Calculated properties

## non-crystalline Ga-Zn oxide of metal composition Ga:Zn = 2:1, 24 Zn atoms, undefected host, quenched structure no. 5
r2SCAN results
remark: not checked against measurements; a learned potential made the glass
standard deviation of the initial-state Zn 1s core-level shift across atoms: 0.26 eV
minimum initial-state ΔBE(Zn 1s) referenced to the average BE: -0.41 eV
most positive initial-state Zn 1s chemical shift from the average binding energy of these zinc atoms: 0.56 eV

## a-InGaZnO (In:Ga:Zn = 10:1:1), 6 Zn atoms, undefected host, quenched structure no. 5
r2SCAN results
remark: not checked against measurements; a learned potential made the glass
standard deviation of the initial-state Zn 1s core-level shift across atoms: 0.25 eV
minimum initial-state ΔBE(Zn 1s) referenced to the average BE: -0.36 eV
most positive initial-state Zn 1s chemical shift from the average binding energy of these zinc atoms: 0.33 eV

## a-InGaZnO (In:Ga:Zn = 3:2:1), 12 Zn atoms, undefected host, quenched structure no. 4
r2SCAN results
remark: not checked against measurements; a learned potential made the glass
standard deviation of the initial-state Zn 1s core-level shift across atoms: 0.12 eV
minimum initial-state ΔBE(Zn 1s) referenced to the average BE: -0.19 eV
most positive initial-state Zn 1s chemical shift from the average binding energy of these zinc atoms: 0.20 eV